{"formula": "LaCH", "sg": "C2/m", "xc": "r²SCAN", "unscreened plasma energy of free electrons [eV]": 3.04, "least unscreened plasma energy over polarisations [eV]": 2.06, "lowest plasmon [eV]": 2.68, "width of clear window above plasmon [eV]": 0.11, "plasmonic quality −ε1/ε2 at 633 nm": 0.42, "sunlight absorbed by an opaque piece [%]": 53}
{"formula": "intermetallic Sr2LaZn9", "sg": "No. 166", "xc": "r²SCAN", "unscreened plasma energy of free electrons [eV]": 4.25, "least unscreened plasma energy over polarisations [eV]": 3.80, "lowest plasmon [eV]": 11.53, "plasmonic quality −ε1/ε2 at 633 nm": 1.0, "sunlight absorbed by an opaque piece [%]": 30, "daylight through a 10 nm film [%]": 30}
{"formula": "intermetallic Y3Ru2Zn3", "sg": "No. 63", "xc": "r²SCAN", "unscreened plasma energy of free electrons [eV]": 3.13, "least unscreened plasma energy over polarisations [eV]": 2.60, "lowest plasmon [eV]": 13.31, "plasmonic quality −ε1/ε2 at 633 nm": 0.07, "sunlight absorbed by an opaque piece [%]": 41, "daylight through a 10 nm film [%]": 21}
{"formula": "PdGe4", "sg": "Ccce", "xc": "r²SCAN", "unscreened plasma energy of free electrons [eV]": 4.34, "least unscreened plasma energy over polarisations [eV]": 3.67, "lowest plasmon [eV]": 17.32, "plasmonic quality −ε1/ε2 at 633 nm": 0.17, "sunlight absorbed by an opaque piece [%]": 30, "daylight through a 10 nm film [%]": 10}
{"formula": "Sc7Ir2Te2 (scandium iridium telluride)", "sg": "No. 44", "xc": "r²SCAN", "unscreened plasma energy of free electrons [eV]": 1.40, "least unscreened plasma energy over polarisations [eV]": 0.58, "lowest plasmon [eV]": 14.89, "sunlight absorbed by an opaque piece [%]": 52, "daylight through a 10 nm film [%]": 39, "width of hyperbolic range [eV]": 0.00}
{"formula": "intermetallic BaMgGa2Al", "sg": "No. 119", "xc": "r²SCAN", "unscreened plasma energy of free electrons [eV]": 3.99, "least unscreened plasma energy over polarisations [eV]": 3.02, "lowest plasmon [eV]": 11.64, "sunlight absorbed by an opaque piece [%]": 44, "daylight through a 10 nm film [%]": 21, "width of hyperbolic range [eV]": 0.00}
{"formula": "intermetallic TiAu2Zn", "sg": "No. 225", "xc": "r²SCAN", "unscreened plasma energy of free electrons [eV]": 4.95, "lowest plasmon [eV]": 11.83, "sunlight absorbed by an opaque piece [%]": 46, "daylight through a 10 nm film [%]": 36, "mean interband ε2 from 800 to 2500 nm": 29}
{"formula": "intermetallic Pt5Cu2Al", "sg": "No. 55", "xc": "r²SCAN", "unscreened plasma energy of free electrons [eV]": 4.09, "least unscreened plasma energy over polarisations [eV]": 3.37, "plasmonic quality −ε1/ε2 at 633 nm": 0.61, "sunlight absorbed by an opaque piece [%]": 30, "daylight through a 10 nm film [%]": 22, "width of hyperbolic range [eV]": 0.00}
{"formula": "Hg", "sg": "Cmmm", "xc": "r²SCAN", "unscreened plasma energy of free electrons [eV]": 7.37, "least unscreened plasma energy over polarisations [eV]": 6.95, "lowest plasmon [eV]": 1.77, "interband onset [eV]": 1.93, "width of clear window above plasmon [eV]": 0.16, "sunlight absorbed by an opaque piece [%]": 32}
{"formula": "intermetallic Zn3Al2", "sg": "No. 166", "xc": "r²SCAN", "unscreened plasma energy of free electrons [eV]": 9.99, "least unscreened plasma energy over polarisations [eV]": 9.72, "lowest plasmon [eV]": 13.84, "plasmonic quality −ε1/ε2 at 633 nm": 1.2, "sunlight absorbed by an opaque piece [%]": 12, "daylight through a 10 nm film [%]": 8}
{"formula": "intermetallic YRh2Zn3", "sg": "No. 63", "xc": "r²SCAN", "unscreened plasma energy of free electrons [eV]": 4.25, "least unscreened plasma energy over polarisations [eV]": 3.01, "lowest plasmon [eV]": 12.96, "plasmonic quality −ε1/ε2 at 633 nm": 0.28, "sunlight absorbed by an opaque piece [%]": 40, "daylight through a 10 nm film [%]": 30}
{"formula": "intermetallic Sc5NiZn4", "sg": "No. 123", "xc": "r²SCAN", "unscreened plasma energy of free electrons [eV]": 4.43, "least unscreened plasma energy over polarisations [eV]": 4.03, "lowest plasmon [eV]": 13.41, "sunlight absorbed by an opaque piece [%]": 47, "daylight through a 10 nm film [%]": 33, "width of hyperbolic range [eV]": 0.00}
{"formula": "Y3Ir2Ga", "sg": "P4/mmm", "xc": "r²SCAN", "unscreened plasma energy of free electrons [eV]": 4.86, "least unscreened plasma energy over polarisations [eV]": 4.19, "lowest plasmon [eV]": 13.49, "plasmonic quality −ε1/ε2 at 633 nm": 0.52, "sunlight absorbed by an opaque piece [%]": 39, "daylight through a 10 nm film [%]": 36}
{"formula": "intermetallic MgIn4Sn3", "sg": "No. 71", "xc": "r²SCAN", "unscreened plasma energy of free electrons [eV]": 7.63, "least unscreened plasma energy over polarisations [eV]": 6.28, "lowest plasmon [eV]": 11.91, "plasmonic quality −ε1/ε2 at 633 nm": 1.7, "sunlight absorbed by an opaque piece [%]": 14, "daylight through a 10 nm film [%]": 14}
{"formula": "intermetallic Ca4AgIn", "sg": "No. 11", "xc": "r²SCAN", "unscreened plasma energy of free electrons [eV]": 2.33, "least unscreened plasma energy over polarisations [eV]": 2.04, "lowest plasmon [eV]": 9.90, "plasmonic quality −ε1/ε2 at 633 nm": 0.85, "sunlight absorbed by an opaque piece [%]": 35, "daylight through a 10 nm film [%]": 43}
{"formula": "intermetallic YThPt6", "sg": "No. 123", "xc": "r²SCAN", "unscreened plasma energy of free electrons [eV]": 4.10, "least unscreened plasma energy over polarisations [eV]": 3.57, "lowest plasmon [eV]": 13.27, "sunlight absorbed by an opaque piece [%]": 47, "daylight through a 10 nm film [%]": 9, "width of hyperbolic range [eV]": 0.00}
{"formula": "Ti2TaBi", "sg": "P4/mmm", "xc": "r²SCAN", "unscreened plasma energy of free electrons [eV]": 3.88, "least unscreened plasma energy over polarisations [eV]": 3.54, "lowest plasmon [eV]": 17.74, "sunlight absorbed by an opaque piece [%]": 44, "daylight through a 10 nm film [%]": 19, "width of hyperbolic range [eV]": 0.00}
{"formula": "Hf2Ru5ZnB2 (hafnium ruthenium zinc boride)", "sg": "No. 127", "xc": "r²SCAN", "unscreened plasma energy of free electrons [eV]": 3.60, "least unscreened plasma energy over polarisations [eV]": 2.92, "lowest plasmon [eV]": 15.01, "sunlight absorbed by an opaque piece [%]": 46, "daylight through a 10 nm film [%]": 26, "width of hyperbolic range [eV]": 0.00}
{"formula": "intermetallic Sc5RhIn4", "sg": "No. 123", "xc": "r²SCAN", "unscreened plasma energy of free electrons [eV]": 3.69, "least unscreened plasma energy over polarisations [eV]": 3.17, "lowest plasmon [eV]": 12.48, "sunlight absorbed by an opaque piece [%]": 47, "daylight through a 10 nm film [%]": 27, "width of hyperbolic range [eV]": 0.00}
{"formula": "intermetallic HfNiRhAl", "sg": "No. 216", "xc": "r²SCAN", "unscreened plasma energy of free electrons [eV]": 2.13, "least unscreened plasma energy over polarisations [eV]": 2.07, "lowest plasmon [eV]": 15.97, "sunlight absorbed by an opaque piece [%]": 48, "daylight through a 10 nm film [%]": 38, "mean interband ε2 from 800 to 2500 nm": 46}
{"formula": "intermetallic SrAg3Ga", "sg": "No. 107", "xc": "r²SCAN", "unscreened plasma energy of free electrons [eV]": 5.42, "least unscreened plasma energy over polarisations [eV]": 5.23, "lowest plasmon [eV]": 3.90, "width of clear window above plasmon [eV]": 0.00, "plasmonic quality −ε1/ε2 at 633 nm": 1.1, "sunlight absorbed by an opaque piece [%]": 25}
{"formula": "intermetallic Sc3Au2Zn7", "sg": "No. 166", "xc": "r²SCAN", "unscreened plasma energy of free electrons [eV]": 4.41, "least unscreened plasma energy over polarisations [eV]": 4.16, "lowest plasmon [eV]": 12.22, "plasmonic quality −ε1/ε2 at 633 nm": 0.59, "sunlight absorbed by an opaque piece [%]": 35, "daylight through a 10 nm film [%]": 41}
{"formula": "intermetallic LiZrPd", "sg": "No. 129", "xc": "r²SCAN", "unscreened plasma energy of free electrons [eV]": 3.64, "least unscreened plasma energy over polarisations [eV]": 3.31, "lowest plasmon [eV]": 10.45, "sunlight absorbed by an opaque piece [%]": 41, "daylight through a 10 nm film [%]": 19, "width of hyperbolic range [eV]": 0.00}
{"formula": "TiRh4Zn3", "sg": "I4/mmm", "xc": "r²SCAN", "unscreened plasma energy of free electrons [eV]": 4.42, "least unscreened plasma energy over polarisations [eV]": 4.08, "lowest plasmon [eV]": 18.37, "sunlight absorbed by an opaque piece [%]": 42, "daylight through a 10 nm film [%]": 19, "width of hyperbolic range [eV]": 0.00}